We ran r2SCAN on GdCuOSe (P4/nmm, No. 129) and found that its quadrupole coupling size (Cu) is 2.34 MHz, its highest NQR line (Cu) is 1.17 MHz, its field gradient Vzz (O) is 0.79 ×10²¹ V/m², its field gradient's asymmetry (O) is 0.00, its quadrupole coupling size (O) is 0.490 MHz and its highest NQR line (O) is 0.147 MHz.
We ran r2SCAN+rVV10 on Ge<sub>2</sub>AsS<sub>2</sub> (C2/m, No. 12) and found that its absorption of a small sphere in water (400 to 700 nm) is 7.3 μm²/μm³ and its absorption of a small sphere in water (700 to 1350 nm) is 4.0 μm²/μm³.
We ran r2SCAN on CdSeO<sub>4</sub>·H<sub>2</sub>O (P2<sub>1</sub>/c, No. 14) and found that its field gradient Vzz (Cd) is 6.47 ×10²¹ V/m², its field gradient's asymmetry (Cd) is 0.74, its field gradient Vzz (Se) is -2.06 ×10²¹ V/m² and its field gradient's asymmetry (Se) is 0.77.
We ran r2SCAN+rVV10 on RbK2Au3Sb2 (R-3m) and found that its energy above hull is 0.0 meV/atom, its cohesive energy is 2.98 eV/atom, its density is 6.88 g/cm³ and its formation energy with spin-orbit coupling is -0.510 eV/atom.
We ran r2SCAN+U on SrMg<sub>14</sub>VO<sub>16</sub> (Pmmm, No. 47) and found that its hole mass (along c) is 18 m_e.
We ran r2SCAN on MgIr2Al2 (P4/mbm) and found that its unscreened plasma energy of free electrons is 5.16 eV, its least unscreened plasma energy over polarisations is 4.67 eV, its lowest plasmon is 21.87 eV, its plasmonic quality −ε1/ε2 at 633 nm is 0.21, its sunlight absorbed by an opaque piece is 42 % and its daylight through a 10 nm film is 31 %.
When Ru<sub>2</sub>GeAs (Pmc2<sub>1</sub>, No. 26) is calculated with r2SCAN, the colour CIELAB (L*) is 75, the colour CIELAB (a*) is 1, the colour CIELAB (b*) is 2 and the colour CIELAB (C*) is 2.
We ran r2SCAN on HfZrAs<sub>2</sub>Se<sub>2</sub> (Imm2, No. 44) and found that its interband ε2 (0.5 eV) is 29, its interband ε2 (0.75 eV) is 13, its interband ε2 (1 eV) is 9.7, its interband ε2 (1.25 eV) is 9.7, its interband ε2 (1.5 eV) is 14 and its interband ε2 (2 eV) is 13.